Calculated properties

PW6B95-D3(BJ)//ωB97X-D3(BJ) run on protolytic elimination of HBr from SiBr4 + (CH3)3CNH2 to form SiBr3NHC(CH3)3 in the gas phase (remark: the same calculation in ωB97M-V missed its lab check on activation energies) finished: activation enthalpy at 298 K relative to the separated reactants on the singlet surface = 35.1 kJ mol⁻¹
r2SCAN-D4//ωB97X-D3(BJ) run on the gas-phase ligand exchange BCl3 + Si(CH3)3(N(CH3)2) → BCl2N(CH3)2 + SiCl(CH3)3 (remark: not checked against measurements) finished: activation enthalpy at 298 K relative to the separated reactants on the singlet surface = 2.3 kJ mol⁻¹
ωB97M-V//ωB97X-D3(BJ) run on the gas-phase ligand exchange Ni(acac)2 + SiH(CH3)3 → NiH(acac) + Si(CH3)3(OC(CH3)(CHC(CH3)(O))), acac: acetylacetonate (remark: not checked against measurements; the saddle lies below the separated products; a ground state's spin is unsure) finished: enthalpic barrier at 298 K from infinitely separated reactants along the triplet reaction path = 65.4 kJ mol⁻¹
ωB97M-V//ωB97X-D3(BJ) run on the gas-phase silylation SnCl4 + Si2Cl6 → Sn(SiCl3)Cl3 + SiCl4 (remark: not checked against measurements) finished: activation enthalpy at 298 K relative to the separated reactants on the singlet surface = 259.0 kJ mol⁻¹
PBE0-D3(BJ)//ωB97X-D3(BJ) run on the gas-phase abstraction In(CH3)3 + NH2 → In(CH2)(CH3)2 + NH3 (remark: the same calculation in ωB97M-V missed its lab check on activation energies) finished: activation enthalpy ΔH‡ at 298 K for the doublet pathway from isolated reactants = 5.9 kJ mol⁻¹
CCSD(T)//ωB97X-D3(BJ) run on gas-phase oxidative addition of HBr to RhCl(CO) to form RhHBrCl(CO) (remark: the same calculation in ωB97M-V missed its lab check on activation energies; its basis overbinds saddles with such heavy atoms, so the barrier is probably too low) finished: enthalpic barrier at 298 K from infinitely separated reactants along the triplet reaction path = 1.3 kJ mol⁻¹
ωB97M-V//ωB97X-D3(BJ) run on protolytic elimination of CH4 from Si(CH3)(OH)3 + H2O to form Si(OH)4 in the gas phase (remark: this method missed its lab check on activation energies) finished: activation enthalpy at 298 K relative to the separated reactants on the singlet surface = 152.6 kJ mol⁻¹
ωB97M-V//ωB97X-D3(BJ) run on gas-phase oxidative addition Rh(C2H4)2(acac) + N2H4 → Rh(C2H4)2(acac)(NH2)2, acac: acetylacetonate (remark: this method missed its lab check on activation energies; spin-contaminated) finished: activation enthalpy at 298 K relative to the separated reactants on the singlet surface = 208.5 kJ mol⁻¹
PBE0-D3(BJ)//ωB97X-D3(BJ) run on formation of Al(CH3CH)(C2H5)2 and NH3 from Al(C2H5)3 and NH2 via gas-phase abstraction (remark: the same calculation in ωB97M-V missed its lab check on activation energies; the saddle lies below the separated products) finished: activation enthalpy ΔH‡ at 298 K for the doublet pathway from isolated reactants = -78.9 kJ mol⁻¹
r2SCAN-D4//ωB97X-D3(BJ) run on gas-phase abstraction by Cl from the copper amidinate Cu(iPr-amd), yielding Cu(CH3CH(CH3)NC(CH2)NCH(CH3)CH3) and HCl, iPr-amd: N,N'-diisopropylacetamidinate (remark: the same calculation in ωB97M-V missed its lab check on activation energies; the saddle lies below the separated products; a lower saddle may exist) finished: activation enthalpy ΔH‡ at 298 K for the doublet pathway from isolated reactants = -66.1 kJ mol⁻¹
CCSD(T)//ωB97X-D3(BJ) run on the gas-phase abstraction SiF4 + SiCl3 → SiF3 + SiCl3F (remark: the same calculation in ωB97M-V missed its lab check on activation energies) finished: activation enthalpy ΔH‡ at 298 K for the doublet pathway from isolated reactants = 144.2 kJ mol⁻¹
PW6B95-D3(BJ)//ωB97X-D3(BJ) run on gas-phase oxidative addition Rh(MeCp) + CH3OH → RhH(CH3O)(MeCp) (remark: the same calculation in ωB97M-V missed its lab check on activation energies) finished: activation enthalpy at 298 K relative to the separated reactants on the singlet surface = 3.5 kJ mol⁻¹
ωB97M-V//ωB97X-D3(BJ) run on protolytic elimination of HI from Hf(OH)3I + H2O to form Hf(OH)4 in the gas phase (remark: this method missed its lab check on activation energies; the saddle lies below the separated products) finished: activation enthalpy at 298 K relative to the separated reactants on the singlet surface = 19.5 kJ mol⁻¹
ωB97M-V//ωB97X-D3(BJ) run on the gas-phase abstraction Ir(cod)Cp + OH → Ir(cyclo[CH2CH2CHCHCH2CHCHCH])Cp + H2O, cod: 1,5-cyclooctadiene (remark: this method missed its lab check on activation energies) finished: activation enthalpy ΔH‡ at 298 K for the doublet pathway from isolated reactants = -19.7 kJ mol⁻¹
r2SCAN-D4//ωB97X-D3(BJ) run on protonolysis reaction TaCl5 + CH3C(O)OH → Ta(CH3C(O)O)Cl4 + HCl in the gas phase (remark: the same calculation in ωB97M-V missed its lab check on activation energies; part of the path wasn't followed, so the barrier may be higher) finished: activation enthalpy at 298 K relative to the separated reactants on the singlet surface = -6.2 kJ mol⁻¹
CCSD(T)//ωB97X-D3(BJ) run on WCl5 + GeH4 → WHCl4 + GeH3Cl (gas-phase ligand exchange) (remark: not checked against measurements; strong spin-orbit coupling is left out; its basis overbinds saddles with such heavy atoms, so the barrier is probably too low) finished: activation enthalpy ΔH‡ at 298 K for the doublet pathway from isolated reactants = 67.9 kJ mol⁻¹